formula & case & method & remark & log10 of the forward rate constant in s⁻¹ (200 °C) & log10 of the forward rate constant in s⁻¹ (300 °C) & log10 of the forward rate constant in s⁻¹ (400 °C) \\
\hline
MoO$_{2}$Cl$_{2}$(ads) → MoO$_{2}$Cl(ads) + Cl(ads) on Mo(110) at a Si precoverage of 10.7 nm⁻² & 1.12 nm² cell & harmonic transition-state theory on optB88-vdW//rev-vdW-DF2 & the same calculation in rev-vdW-DF2 missed its lab check on clean surfaces' barriers; an adsorbed state may be short-lived; may be too fast, as any rise to the separated fragments isn't counted & 9.8 & 10.3 & 10.7 \\
reaction Ir(MeCp)(cod)* → Ir(cyclo[CCH2CH2CHCHCH2CH2CH])(MeCp)* + H* on Ir(111) precovered with 0.6 (MeCp) per nm² & 1.61 nm² cell, cod: 1,5-cyclooctadiene & harmonic transition-state theory on optB88-vdW//rev-vdW-DF2 & the same calculation in rev-vdW-DF2 missed its lab check on clean surfaces' barriers; may be too fast, as any rise to the separated fragments isn't counted & 4.3 & 5.6 & 6.4 \\
reaction Ru(cymene)(chd)* → Ru(cyclo[CH2CHCHCHCHCH])(cymene)* + H* on Ru(0001) precovered with 5.0 H per nm² & 1.59 nm² cell, chd: 1,3-cyclohexadiene, cymene: p-cymene & harmonic transition-state theory on r²SCAN+rVV10//rev-vdW-DF2 & the same calculation in rev-vdW-DF2 missed its lab check on clean surfaces' barriers; the search may have missed a lower arrangement of the layer; may be too fast, as any rise to the separated fragments isn't counted & 4.4 & 6.0 & 7.1 \\